DFT results

formula, case, theory, largest H-B-N angle [degrees]
gaseous BH3(py)⁺, "doublet, cation of: trihydrido(pyridine)boron", ωB97X-D3(BJ), 120